Computed values

hexagonal molybdenum monoboride (MoB) in P-6m2, no. 187, in the unit cell of MoC by DFT (r2SCAN) (remark: doubtful) → phonon-limited resistivity at 300 K 35.0 μΩ cm; vs experiment: unstrained MoB (β, Cmcm): resistivity 25 μΩ cm (298 K)